Simulation summary

With r2SCAN+rVV10, we obtain for monoclinic BaCaSb₄ (#6) an average Bader volume per Ba atom of 28.2 Å³, an average Bader volume per Ca atom of 15.2 Å³ and an average Bader volume per Sb atom of 37.4 Å³.

With r2SCAN+rVV10, we obtain for triclinic C₁₂H₁₂BN₈Tl (#2) an average volume per atom of 10.2 Å3/atom.